DFT results

Calculations on NbBeB (P6₃/mmc, hexagonal) with phonons alone in PBEsol, at 300 K yield a 300 K mean free path of conduction electrons of 33.7 nm.

With phonons alone in PBEsol, at 300 K, we obtain for D022-TiGa₃ a 300 K mean free path of conduction electrons of 12.9 nm.

Calculations on NaLiPd2 (P-6m2) with phonons alone in PBEsol, at 300 K yield a 300 K mean free path of conduction electrons of 32.9 nm.

With phonons alone in PBEsol, at 300 K, we obtain for MgPdH (P213) a 300 K mean free path of conduction electrons of 22.3 nm.

Calculations on IrCuGaAl (Cmme, orthorhombic) with phonons alone in PBEsol, at 300 K yield a 300 K mean free path of conduction electrons of 42.8 nm.

Calculations on LiLaI2 (P-6m2) with phonons alone in PBEsol, at 300 K yield a 300 K mean free path of conduction electrons of 13.1 nm.

Calculations on ThSb2 (P4/nmm) with phonons alone in r2SCAN, at 300 K yield a 300 K mean free path of conduction electrons of 10.0 nm.

With phonons alone in PBEsol, at 300 K, we obtain for Nb₂SnSb₃ (Fmm2, orthorhombic) a 300 K mean free path of conduction electrons of 4.8 nm.

Calculations on Zr₂PI₂ (P3̄m1, trigonal) with phonons alone in PBEsol, at 300 K yield a 300 K mean free path of conduction electrons of 8.2 nm.

Calculations on LuYBi₂ (R3̄m, rhombohedral) with phonons alone in PBEsol, at 300 K yield a 300 K mean free path of conduction electrons of 27.6 nm.

With phonons alone in PBEsol, at 300 K, we obtain for Hf₄ZnP (I422, tetragonal) a 300 K mean free path of conduction electrons of 2.9 nm.

With phonons alone in PBEsol, at 300 K, we obtain for YScAu₂Si₂ (P6̄m2, hexagonal) a 300 K mean free path of conduction electrons of 20.1 nm.

With phonons alone in PBEsol, at 300 K, we obtain for LiZr₂GaAl₄ (P4/mmm, tetragonal) a 300 K mean free path of conduction electrons of 21.1 nm.

With phonons alone in PBEsol, at 300 K, we obtain for Lu₂IrPd (Fm3̄m, cubic) a 300 K mean free path of conduction electrons of 19.9 nm.

With phonons alone in PBEsol, at 300 K, we obtain for NiAlSi (F-43m) a 300 K mean free path of conduction electrons of 14.4 nm.

Calculations on RhIr₃Al₄ (P4/mmm, tetragonal) with phonons alone in PBEsol, at 300 K yield a 300 K mean free path of conduction electrons of 85.6 nm.

Calculations on CaF (P4/nmm, tetragonal) with phonons alone in PBEsol, at 300 K yield a 300 K mean free path of conduction electrons of 33.1 nm.